## trigonal ordered In₀.₂₅Ga₀.₇₅Te [P3m1], ε = +1.5% along [11̄00], all other strain components zero
SevenNet-l3i5+D3(BJ) (machine-learned potential) results
energy relative to the unstrained cell: 1.285 meV/atom
uniaxial stress, positive in tension: 0.873 GPa

## monoclinic SnCSi₂O₈ [C2], (001) plane strained biaxially by -2.25%, remaining dimensions unchanged
MACE-MPA-0 (machine-learned potential) results
energy relative to the unstrained cell: 2.788 meV/atom
mean in-plane stress, positive in tension: -1.691 GPa

## Sc2S3 [C2/m], -0.5% uniaxial strain along [010]
SevenNet-0+D3(BJ) (machine-learned potential) results
energy relative to the unstrained cell: 0.154 meV/atom
uniaxial stress, positive in tension: -0.489 GPa

## trigonal SrCeO₃ (strontium cerate) [P3m1], (0001) plane strained biaxially by -1.5%
GGA-PBE results
energy relative to the unstrained cell: 5.478 meV/atom
mean in-plane stress, positive in tension: -3.615 GPa

## trigonal ordered Cd₀.₈Hg₀.₂Se [P3m1], (0001) plane strained biaxially by +2.4%, remaining dimensions unchanged
r²SCAN results
energy relative to the unstrained cell: 10.65 meV/atom
mean in-plane stress, positive in tension: 2.525 GPa

## rhombohedral CrVO₃ [R32], (0001) plane strained biaxially by +2%, remaining dimensions unchanged
MACE-MPA-0 (machine-learned potential) results
energy relative to the unstrained cell: 12.00 meV/atom
mean in-plane stress, positive in tension: 8.765 GPa

## CuAg7O4 [R-3m], -1% biaxial strain in the (10-10) plane
CHGNet 0.3.0 (machine-learned potential) results
energy relative to the unstrained cell: 0.158 meV/atom
mean in-plane stress, positive in tension: -0.179 GPa

## WSSe, ultrathin sheet, biaxial in-plane strain ε = +1.6%
PET-MAD-S 1.6 (machine-learned potential) results
energy relative to the unstrained cell: 8.149 meV/atom
mean in-plane stress, positive in tension: 2.617 N/m

## MgZnTe2 [P3m1], +2% biaxial strain in the (0001) plane
DFT-LDA results
energy relative to the unstrained cell: 5.772 meV/atom
mean in-plane stress, positive in tension: 1.533 GPa

## trigonal ScInGa₂O₆ [P3̄m1], (101̄0) plane strained biaxially by -2%
MACE-MPA-0+D3(BJ) (machine-learned potential) results
energy relative to the unstrained cell: 7.449 meV/atom
mean in-plane stress, positive in tension: -5.289 GPa

## cubic Cu₃HgC [Pm3̄m], (001) plane strained biaxially by +2.4%
MACE-MPA-0 (machine-learned potential) results
energy relative to the unstrained cell: 8.408 meV/atom
mean in-plane stress, positive in tension: 4.184 GPa

## orthorhombic Ru₁₁Rh [Amm2], (010) plane strained biaxially by -1.2%
GFN1-xTB (tight binding) results
energy relative to the unstrained cell: 5.832 meV/atom
mean in-plane stress, positive in tension: -5.887 GPa

## trigonal ordered Ge₀.₇₅Si₀.₂₅ [P3̄m1], (112̄0) plane strained biaxially by +2%
DFT-LDA results
energy relative to the unstrained cell: 9.291 meV/atom
mean in-plane stress, positive in tension: 3.432 GPa

## orthorhombic CoNi₂Si₆ [Immm], (001) plane strained biaxially by +1.5%, remaining dimensions unchanged
SevenNet-0 (machine-learned potential) results
energy relative to the unstrained cell: 5.676 meV/atom
mean in-plane stress, positive in tension: 4.475 GPa

## tetragonal Cu₂ZnSnS₄ (copper zinc tin sulfide) [I4̄2m], (100) plane strained biaxially by +2.4%
RPBE results
energy relative to the unstrained cell: 5.304 meV/atom
mean in-plane stress, positive in tension: 1.603 GPa

## tetragonal NiO (nickel monoxide) [P4₂/mmc], under uniaxial strain of +2% in the [100] direction
GGA-PBE results
energy relative to the unstrained cell: 2.636 meV/atom
uniaxial stress, positive in tension: 4.157 GPa